Simulation summary

compound	symmetry	theory	remark	bulk over shear modulus	longitudinal sound speed [km/s]	transverse sound speed [km/s]	mean sound speed [km/s]	Debye temperature [K]	minimum lattice thermal conductivity [W/(m K)]	experiment
TaRhSr4O8	Cmmm	r²SCAN	-	1.85	6.16	3.45	3.84	474	1.2	-
C13H7Cl3O2	P-1	r²SCAN+rVV10	-	2.39	3.06	1.59	1.78	231	0.66	-
superhydrous phase B (Mg10Si3O18H4)	Pnnm	r²SCAN	-	1.53	9.27	5.48	6.07	873	2.6	longitudinal speed of sound = 9.23 km/s (superhydrous B, Hill average of single-crystal elastic constants), transverse speed of sound = 5.4 km/s (superhydrous B, Hill average of single-crystal elastic constants)
Rh3In2Ga	Cmmm	r²SCAN	metallic, and in good metals electrons carry most of the heat	2.76	4.97	2.46	2.76	329	0.88	-
SrPdZnSi2	I-4m2	r²SCAN	metallic, and in good metals electrons carry most of the heat	1.72	5.37	3.07	3.41	384	0.92	-
GaY6As2Se3	C2/m	r²SCAN	metallic, and in good metals electrons carry most of the heat	1.56	5.01	2.95	3.27	334	0.72	-
Al3Au2Ca	C2/m	r²SCAN	metallic, and in good metals electrons carry most of the heat	2.34	4.45	2.32	2.60	288	0.70	-
K2RaSnTe4	I-42m	r²SCAN+rVV10	-	3.33	2.36	1.10	1.23	109	0.23	-
KH2PO4 (potassium dihydrogen phosphate)	P21/c	r²SCAN	-	1.93	4.35	2.41	2.69	349	0.97	KH2PO4 (I-42d): longitudinal speed of sound = 5.5 km/s, Debye temperature = 237 K (from elastic constants)
Pt3Rh2Fe3	Immm	r²SCAN	metallic, and in good metals electrons carry most of the heat	2.61	4.84	2.43	2.73	337	0.93	-
Sr2NO6H3	P-62m	r²SCAN	-	2.91	4.98	2.42	2.72	362	1.1	-
Al2Ba2S5	C2/c	r²SCAN+rVV10	-	2.11	4.28	2.31	2.57	260	0.57	-